Mg2SrRaSe4 in Cm, monoclinic was studied in DFT-PBEsol, where its largest longitudinal piezoelectric stress coefficient equals 0.34 C/m², its hydrostatic piezoelectric coefficient equals 6.0 pC/N, its largest coupling of a longitudinal thickness vibration equals 2.0 %, its largest transverse coefficient e31,f of a clamped film equals 0.46 C/m² and its largest harvesting figure e31,f²/ε equals 1.9 GPa. potassium rhodanide (KSCN) in Ima2, orthorhombic was studied in DFT-PBEsol, where its largest longitudinal piezoelectric stress coefficient equals 0.30 C/m², its hydrostatic piezoelectric coefficient equals 7.6 pC/N, its least principal strain coefficient in a field along the polar axis equals -4.5 pC/N and its largest transverse coefficient e31,f of a clamped film equals 0.40 C/m². AlGa3K4Si4O16 in I-4, tetragonal was studied in DFT-PBEsol, where its largest longitudinal piezoelectric stress coefficient equals 0.49 C/m², its largest longitudinal piezoelectric strain coefficient equals 10.3 pC/N, its largest longitudinal piezoelectric voltage coefficient equals 167.6 mV m/N, its largest piezoelectric shear coefficient equals 22.6 pC/N, its hydrostatic piezoelectric coefficient equals 0.0 pC/N and its largest coupling of a longitudinal thickness vibration equals 5.6 %. Within DFT-r2SCAN, Mg5Ca7Te4O24 in R3, rhombohedral is found to have a largest longitudinal piezoelectric stress coefficient of 2.97 C/m², a largest longitudinal piezoelectric strain coefficient of 20.4 pC/N, a largest longitudinal piezoelectric voltage coefficient of 79.5 mV m/N, a largest piezoelectric shear coefficient of 17.8 pC/N, a hydrostatic piezoelectric coefficient of 14.0 pC/N and a largest coupling of a longitudinal thickness vibration of 21.1 %. Within DFT-PBEsol, CsNaLi3Cl5 in Pm is found to have a largest longitudinal piezoelectric stress coefficient of 0.99 C/m², a largest coupling of a longitudinal thickness vibration of 41.3 %, a largest coupling of a shear thickness vibration of 52.2 %, a largest transverse coefficient e31,f of a clamped film of 1.13 C/m² and a largest harvesting figure e31,f²/ε of 9.5 GPa. HgLi2SCl2 in Cmc21, orthorhombic was studied in DFT-PBEsol, where its largest longitudinal piezoelectric stress coefficient equals 0.82 C/m², its largest transverse coefficient e31,f of a clamped film equals 0.31 C/m² and its largest harvesting figure e31,f²/ε equals 1.5 GPa. Within DFT-PBEsol, rubidium chloride (RbCl) in F-43m, cubic is found to have a largest longitudinal piezoelectric stress coefficient of 0.21 C/m², a hydrostatic piezoelectric coefficient of 0.0 pC/N, a largest coupling of a longitudinal thickness vibration of 9.2 %, a largest transverse coefficient e31,f of a clamped film of 0.24 C/m² and a largest harvesting figure e31,f²/ε of 1.7 GPa. H3O5LiSe in Cc, monoclinic was studied in DFT-r2SCAN, where its largest longitudinal piezoelectric stress coefficient equals 0.25 C/m², its largest transverse coefficient e31,f of a clamped film equals 0.28 C/m² and its largest harvesting figure e31,f²/ε equals 1.5 GPa. wurtzite zinc selenide in P63mc, hexagonal was studied in DFT (LDA), where its largest longitudinal piezoelectric stress coefficient equals 0.06 C/m², its largest longitudinal piezoelectric strain coefficient equals 0.8 pC/N, its largest longitudinal piezoelectric voltage coefficient equals 9.1 mV m/N, its largest piezoelectric shear coefficient equals 1.7 pC/N, its hydrostatic piezoelectric coefficient equals 0.6 pC/N and its largest coupling of a longitudinal thickness vibration equals 0.0 %. SrSnP2Se6 in P21 was studied in r2SCAN+rVV10, where its largest longitudinal piezoelectric stress coefficient equals 0.98 C/m², its largest longitudinal piezoelectric strain coefficient equals 25.5 pC/N, its largest longitudinal piezoelectric voltage coefficient equals 109.4 mV m/N, its largest piezoelectric shear coefficient equals 20.3 pC/N, its hydrostatic piezoelectric coefficient equals 31.9 pC/N and its largest coupling of a longitudinal thickness vibration equals 12.1 %. Na7(HPO4)2(PO4) in Pmn21 was studied in DFT-PBEsol, where its largest longitudinal piezoelectric stress coefficient equals 1.08 C/m², its largest longitudinal piezoelectric strain coefficient equals 19.2 pC/N, its largest longitudinal piezoelectric voltage coefficient equals 255.8 mV m/N, its largest piezoelectric shear coefficient equals 26.4 pC/N, its hydrostatic piezoelectric coefficient equals 5.3 pC/N and its largest coupling of a longitudinal thickness vibration equals 22.9 %. Within DFT-r2SCAN, Nb2AgNaO6 in R3, rhombohedral is found to have a largest longitudinal piezoelectric stress coefficient of 6.32 C/m², a largest longitudinal piezoelectric strain coefficient of 121.0 pC/N, a largest longitudinal piezoelectric voltage coefficient of 96.6 mV m/N, a largest piezoelectric shear coefficient of 242.0 pC/N, a hydrostatic piezoelectric coefficient of 15.2 pC/N and a largest coupling of a longitudinal thickness vibration of 38.0 %. CuBiNa2Cl6 in R3, rhombohedral was studied in DFT-r2SCAN, where its largest longitudinal piezoelectric stress coefficient equals 0.25 C/m², its largest longitudinal piezoelectric strain coefficient equals 15.4 pC/N, its largest longitudinal piezoelectric voltage coefficient equals 254.3 mV m/N, its largest piezoelectric shear coefficient equals 15.5 pC/N, its hydrostatic piezoelectric coefficient equals 10.8 pC/N and its largest coupling of a longitudinal thickness vibration equals 5.2 %. Within DFT-PBEsol, Li4(BH4)Cl3 in Cc is found to have a largest longitudinal piezoelectric stress coefficient of 0.33 C/m², a largest longitudinal piezoelectric strain coefficient of 26.3 pC/N, a largest longitudinal piezoelectric voltage coefficient of 355.3 mV m/N, a largest piezoelectric shear coefficient of 39.1 pC/N, a largest coupling of a longitudinal thickness vibration of 6.1 % and a largest coupling of a shear thickness vibration of 16.9 %. Within r2SCAN+rVV10, In4LuP5S20 in C2, monoclinic is found to have a largest longitudinal piezoelectric stress coefficient of 0.31 C/m², a largest longitudinal piezoelectric strain coefficient of 7.7 pC/N, a largest longitudinal piezoelectric voltage coefficient of 84.3 mV m/N, a largest piezoelectric shear coefficient of 24.3 pC/N, a hydrostatic piezoelectric coefficient of 0.1 pC/N and a largest coupling of a longitudinal thickness vibration of 1.9 %. Within DFT-PBEsol, barium gallate (BaGa2O4) in I-4, tetragonal is found to have a largest longitudinal piezoelectric stress coefficient of 0.55 C/m², a largest longitudinal piezoelectric strain coefficient of 11.2 pC/N, a largest longitudinal piezoelectric voltage coefficient of 119.2 mV m/N, a largest piezoelectric shear coefficient of 31.2 pC/N, a hydrostatic piezoelectric coefficient of 0.0 pC/N and a largest coupling of a longitudinal thickness vibration of 3.7 %. Al7ScMg5Si5N18 in P1, triclinic was studied in DFT-r2SCAN, where its largest longitudinal piezoelectric stress coefficient equals 1.97 C/m², its largest longitudinal piezoelectric strain coefficient equals 8.7 pC/N, its largest longitudinal piezoelectric voltage coefficient equals 72.8 mV m/N, its largest piezoelectric shear coefficient equals 10.2 pC/N, its hydrostatic piezoelectric coefficient equals 2.0 pC/N and its largest coupling of a longitudinal thickness vibration equals 11.4 %. NaTaO3 in R3c was studied in DFT-PBEsol, where its largest longitudinal piezoelectric stress coefficient equals 5.45 C/m², its largest longitudinal piezoelectric strain coefficient equals 27.8 pC/N, its largest longitudinal piezoelectric voltage coefficient equals 17.8 mV m/N, its largest piezoelectric shear coefficient equals 37.0 pC/N, its hydrostatic piezoelectric coefficient equals 14.5 pC/N and its largest coupling of a longitudinal thickness vibration equals 8.2 %. In8LuP9S36 in I-4, tetragonal was studied in r2SCAN+rVV10, where its largest longitudinal piezoelectric stress coefficient equals 0.30 C/m², its largest longitudinal piezoelectric strain coefficient equals 12.7 pC/N, its largest longitudinal piezoelectric voltage coefficient equals 149.5 mV m/N, its largest piezoelectric shear coefficient equals 42.6 pC/N, its hydrostatic piezoelectric coefficient equals 0.0 pC/N and its largest transverse coefficient e31,f of a clamped film equals 0.47 C/m². Na3AsS4 in P-421c was studied in DFT-PBEsol, where its largest longitudinal piezoelectric stress coefficient equals 0.58 C/m², its hydrostatic piezoelectric coefficient equals 0.0 pC/N, its largest coupling of a longitudinal thickness vibration equals 9.7 % and its largest transverse coefficient e31,f of a clamped film equals 0.91 C/m². Within DFT-r2SCAN, dilithium hydrogen phosphate (Li2HPO4) in P21, monoclinic is found to have a largest longitudinal piezoelectric stress coefficient of 0.47 C/m², a largest transverse coefficient e31,f of a clamped film of 0.60 C/m², a largest harvesting figure e31,f²/ε of 5.2 GPa, a hydrostatic piezoelectric coefficient of 10.3 pC/N and a least principal strain coefficient in a field along the polar axis of -5.8 pC/N. barium hydroxide iodide (Ba(OH)I) in P213, cubic was studied in DFT-r2SCAN, where its largest longitudinal piezoelectric stress coefficient equals 0.02 C/m², its hydrostatic piezoelectric coefficient equals 0.0 pC/N, its largest coupling of a longitudinal thickness vibration equals 0.0 %, its largest coupling of a shear thickness vibration equals 0.0 %, its largest transverse coefficient e31,f of a clamped film equals 0.02 C/m² and its largest harvesting figure e31,f²/ε equals 0.0 GPa. lithium calcium silicate (Li2CaSiO4) in Pc, monoclinic was studied in DFT-PBEsol, where its largest longitudinal piezoelectric stress coefficient equals 1.19 C/m², its largest longitudinal piezoelectric strain coefficient equals 23.5 pC/N, its largest longitudinal piezoelectric voltage coefficient equals 224.9 mV m/N, its largest piezoelectric shear coefficient equals 46.9 pC/N, its hydrostatic piezoelectric coefficient equals 9.5 pC/N and its largest coupling of a longitudinal thickness vibration equals 15.1 %. Ba2Nb3VO12 in P1 was studied in DFT-r2SCAN, where its largest longitudinal piezoelectric stress coefficient equals 1.32 C/m², its largest longitudinal piezoelectric strain coefficient equals 22.5 pC/N, its largest longitudinal piezoelectric voltage coefficient equals 107.6 mV m/N, its largest piezoelectric shear coefficient equals 35.0 pC/N, its hydrostatic piezoelectric coefficient equals 11.3 pC/N and its largest coupling of a longitudinal thickness vibration equals 6.5 %. Zn2RbCl5 in P31m, trigonal was studied in DFT-r2SCAN, where its largest longitudinal piezoelectric stress coefficient equals 0.34 C/m², its largest longitudinal piezoelectric strain coefficient equals 23.0 pC/N, its largest longitudinal piezoelectric voltage coefficient equals 389.2 mV m/N, its largest piezoelectric shear coefficient equals 18.3 pC/N, its hydrostatic piezoelectric coefficient equals 21.2 pC/N and its largest coupling of a longitudinal thickness vibration equals 12.8 %. Li2WO4·H2O in P21, monoclinic was studied in DFT-PBEsol, where its largest longitudinal piezoelectric stress coefficient equals 0.61 C/m², its largest longitudinal piezoelectric strain coefficient equals 20.8 pC/N, its largest longitudinal piezoelectric voltage coefficient equals 331.2 mV m/N, its largest piezoelectric shear coefficient equals 24.6 pC/N, its largest coupling of a longitudinal thickness vibration equals 18.1 % and its least principal strain coefficient in a field along the polar axis equals -10.1 pC/N. MgNa2SiS4 in Pc, monoclinic was studied in DFT-PBEsol, where its largest longitudinal piezoelectric stress coefficient equals 0.66 C/m², its largest coupling of a longitudinal thickness vibration equals 14.3 %, its largest coupling of a shear thickness vibration equals 32.2 %, its largest transverse coefficient e31,f of a clamped film equals 0.96 C/m² and its largest harvesting figure e31,f²/ε equals 12.1 GPa. Within DFT-PBEsol, Li2MoO4·H2O in P21, monoclinic is found to have a largest longitudinal piezoelectric stress coefficient of 0.62 C/m², a largest longitudinal piezoelectric strain coefficient of 20.5 pC/N, a largest longitudinal piezoelectric voltage coefficient of 310.3 mV m/N, a largest piezoelectric shear coefficient of 24.4 pC/N, a largest coupling of a longitudinal thickness vibration of 17.6 % and a least principal strain coefficient in a field along the polar axis of -9.9 pC/N. Within r2SCAN+rVV10, Cs2TeSe2 in Cmc21, orthorhombic is found to have a largest longitudinal piezoelectric stress coefficient of 0.46 C/m², a largest longitudinal piezoelectric strain coefficient of 17.3 pC/N, a largest longitudinal piezoelectric voltage coefficient of 178.6 mV m/N, a largest piezoelectric shear coefficient of 25.9 pC/N, a hydrostatic piezoelectric coefficient of 18.1 pC/N and a largest coupling of a longitudinal thickness vibration of 7.7 %. beta-sodium thiophosphate was studied in DFT-PBEsol, where its largest longitudinal piezoelectric stress coefficient equals 1.04 C/m², its hydrostatic piezoelectric coefficient equals 0.0 pC/N, its largest coupling of a longitudinal thickness vibration equals 27.5 % and its largest coupling of a shear thickness vibration equals 78.8 %. Within DFT-r2SCAN, Ga2GeS5 in Imm2 is found to have a largest longitudinal piezoelectric stress coefficient of 0.14 C/m², a largest longitudinal piezoelectric strain coefficient of 3.3 pC/N, a largest longitudinal piezoelectric voltage coefficient of 39.3 mV m/N, a largest piezoelectric shear coefficient of 9.1 pC/N, a hydrostatic piezoelectric coefficient of 1.3 pC/N and a largest coupling of a longitudinal thickness vibration of 0.3 %. Within DFT-PBEsol, ScCsO2 in I-42d, tetragonal is found to have a largest longitudinal piezoelectric stress coefficient of 0.15 C/m², a largest longitudinal piezoelectric strain coefficient of 5.7 pC/N, a largest longitudinal piezoelectric voltage coefficient of 49.1 mV m/N, a largest piezoelectric shear coefficient of 38.4 pC/N, a hydrostatic piezoelectric coefficient of 0.0 pC/N and a largest coupling of a longitudinal thickness vibration of 0.3 %.